Computed values

tetragonal lithium hydroxide (P4/nmm) | r2SCAN+D4 | exfoliation energy 17.8 meV/Å² | exfoliation energy without the dispersion term 12.0 meV/Å²
La2Os3B5 (C2) | r2SCAN+rVV10 | net moment 0.00 μB per atom
double perovskite LiBa2OsO6 | DFT (r2SCAN) | energy of formation -2.26 eV per atom
trigonal Nb3Mo18Tc4S47 (P31m) | r2SCAN+rVV10 (remark: the magnetic order is undecided) | largest atomic moment 2.88 μB | magnetisation 0.03 T | lead of parallel spins over the best other order 0.0 meV per magnetic atom